Computed values

With GGA-PBEsol, we obtain for Ag3BiSe4 (space group I-42m) (+1.2% biaxial strain in the (001) plane) a volume per atom of 27.4 Å³ per atom. Calculations on Mn5In (space group Cmmm) (under uniaxial strain of +1% in the [010] direction) with r²SCAN (remark: doubtful: it relaxed to a cell whose proportions differ from the given one's by over 8%) yield a volume per atom of 16.1 Å³ per atom. Calculations on Sc3AlN4 (space group Cmmm) with PET-OMAD-S (machine-learned potential) yield a volume per atom of 10.5 Å³ per atom. Calculations on Ca2GeTe4 (space group P2_1/m) with PET-OMat-S (machine-learned potential) yield a volume per atom of 33.2 Å³ per atom. With DFT-LDA, we obtain for CuPt-ordered Ga2PAs (under 1 GPa pressure) a volume per atom of 20.7 Å³ per atom. Calculations on V2WSiGe5 (space group P1) (under uniaxial strain of -1.2% in the [010] direction) with HSE yield a volume per atom of 14.1 Å³ per atom. Calculations on MnCoC2 (space group Amm2) (under 6 GPa pressure) with r²SCAN yield a volume per atom of 8.8 Å³ per atom. With rVV10, we obtain for Pb3CdSSe3 (space group Imm2) (under uniaxial strain of -1% in the [100] direction) a volume per atom of 28.0 Å³ per atom.